Within rev-vdW-DF2, Sc₂Hf₂Cu₃Ag (space group I4mm) is found to have a ΔEf of -0.2 eV atom⁻¹.

A substitutional Ge impurity at the Al site (Ge_Al) (site 1 of 3) in InAl₃N₄ (space group P3m1) (1-in-12 replacement) was studied in DFT-PBEsol, where its unit cell dimension a equals 3.204 Å, its c-axis lattice parameter equals 10.55 Å, its average bond length at the dopant site (4 nearest neighbors) equals 1.913 Å and its relative change in mean atomic volume equals 0.743 %.

KAu4Sn2 (space group I4/mcm) was studied in PW91, where its density of states within about 0.4 eV of the Fermi energy equals 0.335 states/eV per atom.

AlIn₂N₃ (space group Cmc2₁) was studied in LAK (remark: doubtful: it includes the strain energy of another functional's geometry), where its E_mix (ref. InN and AlN, both P63mc) equals 23.18 meV atom⁻¹.

A film with its surfaces parallel to the (010) planes of TiSi (roughly 9 Å in thickness, outermost Si sites occupied by C) was studied in DFT (LDA), where its density of states within about 0.2 eV of the Fermi energy equals 0.500 states/eV per atom.

The (112̄0) surface of MgZn₃O₄ (space group P3m1) (4.9 Å thick film) was studied in rigid-ion Morse (force field), where its surface energy σ equals 1.3 J/m2.

Sn substituting for Al in ZnAl2O4 spinel (space group Fd-3m) (1 in 8) was studied in DFT-r2SCAN, where its unit cell dimension a equals 8.226 Å, its average bond length at the dopant site (6 nearest neighbors) equals 2.154 Å and its relative change in mean atomic volume equals 5.428 %.

Within DFT-PBE, the (11-20) surface of CrP (space group P63/mmc) (6.0 Å film) (remark: doubtful: it includes the strain energy of another functional's geometry) is found to have a surface energy σ of 1.9 J/m2.